Computed values

formula	case	method	CQ(⁶⁹Ga) [MHz]	spin density integrated over the atom's Voronoi cell [electrons]
α-gallium nitride	nearest-neighbor Al_{Ga}–Mn_{Ga} pair, charge 0, spin 2, about Cs symmetry, nucleus: Ga with 4 N at 1.94 to 1.98 Å, 3.16 Å from the atom with the most spin	DD-PBE0 on HSE06 geometries	7.57	0.003